DFT results

the reaction AlH(CH3O)* → Al(CH3O)* + H* on Al-terminated Al3Ta(110) by RPBE//rev-vdW-DF2 (remark: this method puts whole depositions too far uphill) -> reaction energy relative to isolated adsorbed species, without coadsorbate interactions 0.85 eV